DFT results

HSE06 + spin-orbit coupling gives the GaSb$_{0.875}$As$_{0.125}$/AlSb$_{0.75}$As$_{0.25}$ interface, pseudomorphic on In$_{0.425}$Ga$_{0.575}$As(001) a conduction band offset of the second layer with respect to the first layer of -0.0734 eV, a valence band offset of the first layer with respect to the second layer of 0.581 eV, a computed bandgap of the first layer of 0.674 eV and a computed bandgap of the second layer of 1.18 eV.